the Boltzmann equation for a metal (on r2SCAN's electron-phonon coupling, with PBEsol's spin-orbit correction) run on Hf2NiGa3 (Cm) finished: mean free path of electrons at 300 K in r2SCAN, with any correction for spin-orbit coupling = 5.3 nm, phonon-limited resistivity at 300 K = 37.20 μΩ cm, resistivity at 300 K of a square wire 8 nm wide in r2SCAN, with any correction for spin-orbit coupling = 54.7 μΩ cm, Drude lifetime of the electrons at 300 K in r2SCAN, with any correction for spin-orbit coupling = 10.9 fs, ratio of the highest to the lowest resistivity by direction in r2SCAN, with any correction for spin-orbit coupling = 1.85, phonon-limited resistivity at 300 K along the best direction in r2SCAN, with any correction for spin-orbit coupling = 26.62 μΩ cm